Computed values

Within r2SCAN+U, monoclinic calcium yttrium manganese oxide (CaY3Mn4O12) (Pm) is found to have a 44 component of the elastic stiffness tensor in Voigt notation of 108 GPa, a 55 component of the elastic stiffness tensor in Voigt notation of 45.8 GPa, a 66 component of the elastic stiffness tensor in Voigt notation of 85.0 GPa, a 15 component of the elastic stiffness tensor in Voigt notation of 1.7 GPa, a 25 component of the elastic stiffness tensor in Voigt notation of 0.7 GPa and a 35 component of the elastic stiffness tensor in Voigt notation of 9.8 GPa.